Task: estimate the optB86b-vdW on r2SCAN geometries result for a Hf_Ta center in TaN [P-6m2] (chemical-potential range limited by precipitation of the pure elements or by vacancies forming spontaneously, without other compounds as competing phases) (remark: not checked against measurements).
Answer: solution energy (Ta-rich, Hf from bulk Hf) -0.36 eV and solution energy (N-rich, Hf from bulk Hf) -3.03 eV

Task: estimate the optB86b-vdW on r2SCAN geometries result for a Ga_i center in TiAlN2 [I41/amd] (atomically ordered alloy) (remark: not checked against measurements; a lower, disordered structure isn't counted).
Answer: solution energy (against bulk Ga) 10.67 eV

Q: What does RPBE on r2SCAN geometries give for a Mn_Si center in RhSi [Pnma] (remark: not checked against measurements)?
A: The solution energy (against bulk Mn and bulk Si) is 2.17 eV.

Task: estimate the PBEsol on rescaled r2SCAN geometries result for Cl bound to the Nb vacancy in NbC [Fm-3m] (V_Nb-trapped Cl, 5 Nb/9 C coordination, host C relaxed away from lattice sites, V_Nb formation counted, referenced to Cl2(g) and pure Nb) (remark: not checked against measurements; the defect's cell may have distorted, which slightly raises its energy).
Answer: solution energy (without zero-point energy) 6.21 eV and solution energy (with zero-point energy from r2SCAN) 6.25 eV

Task: estimate the r2SCAN+rVV10 on r2SCAN geometries result for an extra Zr atom in amorphous Si3N4 (charge +1, Fermi level at mid-gap, mean over cells' lowest sites) (remark: not checked against measurements; a learned potential made the glass; the guest binds to a flaw of the glass in some cells; an electronic state is unsure).
Answer: solution energy (against bulk Zr) -0.09 eV and solution energy (against a free Zr atom) -6.04 eV

Task: estimate the optB86b-vdW on r2SCAN geometries result for a Ru_i center in Ta4N3 [I4/mmm] (defect rock salt, vacancies ordered) (remark: not checked against measurements).
Answer: solution energy (against bulk Ru) 5.75 eV

Task: estimate the r2SCAN result for a Li_Rh center in RhAl [Pm-3m] (chemical-potential range limited by precipitation of the pure elements or by vacancies forming spontaneously, without other compounds as competing phases) (remark: not checked against measurements).
Answer: solution energy (Rh-rich, Li from bulk Li) 1.55 eV and solution energy (Al-rich, Li from bulk Li) -0.23 eV

Q: What does DD-PBE0 on r2SCAN geometries give for a single Sc impurity atom in fluorosilicate glass (FSG) (SiOF) with 7% F (charge 0 e, most stable site in each amorphous cell, cell-averaged) (remark: not checked against measurements; the glass is a bond-switching model)?
A: The solution energy (against a free Sc atom) is -2.33 eV.

Q: What does PBEsol on r2SCAN geometries give for a Pd_Ru center in RuSi [Pm-3m] (remark: not checked against measurements; may not be converged with the cell's size)?
A: The solution energy (against bulk Pd and bulk Ru) is 1.42 eV.

Q: What does r2SCAN give for a Co_Nb center in NbSi2 [P6222] (chemical-potential range limited by precipitation of the pure elements or by vacancies forming spontaneously, without other compounds as competing phases) (remark: not checked against measurements)?
A: The solution energy (Nb-rich, Co from bulk Co) is 2.53 eV and the solution energy (Si-rich, Co from bulk Co) is 0.92 eV.

Q: What does optB86b-vdW on r2SCAN geometries give for a Ca_Mo center in Mo2C [Pbcn] (remark: not checked against measurements)?
A: The solution energy (against bulk Ca and bulk Mo) is 1.61 eV.

Q: What does optB86b-vdW on r2SCAN geometries give for a Zn_Al center in OsAl [Pm-3m] (chemical-potential range limited by precipitation of the pure elements or by vacancies forming spontaneously, without other compounds as competing phases) (remark: not checked against measurements)?
A: The solution energy (Os-rich, Zn from bulk Zn) is 0.95 eV and the solution energy (Al-rich, Zn from bulk Zn) is 1.69 eV.

Q: What does RPBE on rescaled r2SCAN geometries give for O bound to the Ru vacancy in RuTi [Pm-3m] (O uptake from H2O with H2 evolution, at a site bordered by 1 Ru and 4 Ti, counting the cost of creating the vacancy by moving one Ru to its elemental phase) (remark: not checked against measurements)?
A: The solution energy (without zero-point energy) is 1.47 eV and the solution energy (with zero-point energy from r2SCAN) is 1.26 eV.

Q: What does HSE06 on r2SCAN geometries give for an extra Co atom in densified amorphous SiO2 (charge +1, Fermi level at mid-gap, mean over cells' lowest sites) (remark: not checked against measurements; the glass is a bond-switching model)?
A: The solution energy (against a free Co atom) is -1.93 eV.

Q: What does r2SCAN give for a Be_Ti center in Ti5Si3 [P63/mcm] (energetically preferred site among the inequivalent ones) (remark: not checked against measurements)?
A: The solution energy (against bulk Be and bulk Ti) is 1.87 eV.

Q: What does PBEsol on r2SCAN geometries give for a Nb_Al center in V2AlC [P63/mmc] (remark: not checked against measurements)?
A: The solution energy (against bulk Nb and bulk Al) is 1.02 eV.

Task: estimate the r2SCAN result for an La atom inserted into amorphous CaMgSi2O6 (in charge state +1, EF = (E_VBM + E_CBM)/2, averaged over the most favourable site per cell) (remark: not checked against measurements; a learned potential made the glass).
Answer: solution energy (against bulk La) -2.72 eV and solution energy (against a free La atom) -6.65 eV

Q: What does PBEsol on r2SCAN geometries give for a single Ta impurity atom in fluorosilicate glass (FSG) (SiOF) with 7% F (in charge state +2, EF = (E_VBM + E_CBM)/2, averaged over the most favourable site per cell) (remark: not checked against measurements; the glass is a bond-switching model)?
A: The solution energy (against bulk Ta) is 5.50 eV and the solution energy (against a free Ta atom) is -3.43 eV.

Q: What does rev-vdW-DF2 on r2SCAN+rVV10 geometries give for one N2 molecule in amorphous Na2Si2O5 (at one cell's lowest site, centred 2.85 Å from the nearest atom of the undisturbed glass, closest contact N to Na 2.45 Å) (remark: not checked against measurements; a learned potential made the glass)?
A: The solution energy (from the free gas, negative if bound) is -0.04 eV.

Task: estimate the RPBE on r2SCAN geometries result for a La_Ni center in Ni2Al3 [P-3m1] (chemical-potential range limited by precipitation of the pure elements or by vacancies forming spontaneously, without other compounds as competing phases) (remark: not checked against measurements).
Answer: solution energy (Ni-rich, La from bulk La) 2.72 eV and solution energy (Al-rich, La from bulk La) 1.23 eV

Q: What does PBEsol on rescaled r2SCAN geometries give for P at a vacancy trap site in Ti [P63/mmc] (relative to the vacancy-free host, P adjacent to 12 Ti, PH3 as P source and H2 as by-product) (remark: not checked against measurements)?
A: The solution energy (without zero-point energy) is -2.07 eV and the solution energy (with zero-point energy from r2SCAN) is -2.27 eV.

Q: What does r2SCAN give for a Re_i center in Ni3Si [Pm-3m] (remark: not checked against measurements; it pushes an atom of Ni off its site)?
A: The solution energy (against bulk Re) is 5.12 eV.

Task: estimate the PBEsol on rescaled r2SCAN geometries result for C bound to the Ru vacancy in Ru2Al3 [I4/mmm] (C next to 4 Ru and 1 Al, one Al atom moved from its own site to a site of Ru, including the vacancy's formation, C taken from diamond, removed Ru referred to the pure element) (remark: not checked against measurements).
Answer: solution energy (without zero-point energy) 3.54 eV

Task: estimate the r2SCAN result for an In_i center in Ta2N [P-31m] (remark: not checked against measurements).
Answer: solution energy (against bulk In) 9.13 eV

Q: What does PBEsol on r2SCAN geometries give for a W_Ir center in IrAl [Pm-3m] (remark: not checked against measurements; may not be converged with the cell's size)?
A: The solution energy (against bulk W and bulk Ir) is 2.01 eV.

Task: estimate the RPBE on r2SCAN geometries result for an Sb atom inserted into amorphous Ti35Al15N50 (initially placed in the largest voids and relaxed, averaged over sites) (remark: not checked against measurements; a learned potential made the glass).
Answer: solution energy (against bulk Sb) 1.71 eV

Q: What does r2SCAN give for Si on Mo's site in MoC [P-6m2] (remark: not checked against measurements)?
A: The solution energy (against bulk Si and bulk Mo) is 4.13 eV.

Task: estimate the r2SCAN+rVV10 on rescaled r2SCAN geometries result for O bound to the Ti vacancy in TiC [Fm-3m] (V_Ti-trapped O, 5 Ti/2 C coordination, host C relaxed away from lattice sites, V_Ti formation counted, referenced to O2(g) and pure Ti) (remark: not checked against measurements).
Answer: solution energy (without zero-point energy) 1.39 eV and solution energy (with zero-point energy from r2SCAN) 1.42 eV

Q: What does PBEsol on r2SCAN geometries give for an Ir atom inserted into amorphous Ta3N5 (in charge state -1, EF = (E_VBM + E_CBM)/2, averaged over the most favourable site per cell) (remark: not checked against measurements; a learned potential made the glass; charge or spin leaves the guest in some cells; this method may prefer other sites)?
A: The solution energy (against bulk Ir) is 0.99 eV and the solution energy (against a free Ir atom) is -7.39 eV.

Task: estimate the RPBE on r2SCAN geometries result for an extra Mg atom in amorphous Ru46W28N26 (relaxed from the largest voids, mean over sites) (remark: not checked against measurements; a learned potential made the glass; the glass settled further at some sites).
Answer: solution energy (against bulk Mg) -0.33 eV

Task: estimate the DD-PBE0 on r2SCAN geometries result for an Rh atom inserted into amorphous HfAl2O5 (charge 0 e, most stable site in each amorphous cell, cell-averaged) (remark: not checked against measurements; a learned potential made the glass; the glass settled further in some cells).
Answer: solution energy (against a free Rh atom) -1.91 eV

Q: What does r2SCAN give for Au on Si's site in Pd2Si [P-62m] (the lowest of the inequivalent sites, rich limits set by the pure elements or spontaneous vacancies, ignoring other compounds) (remark: not checked against measurements)?
A: The solution energy (Pd-rich, Au from bulk Au) is -0.28 eV and the solution energy (Si-rich, Au from bulk Au) is 1.80 eV.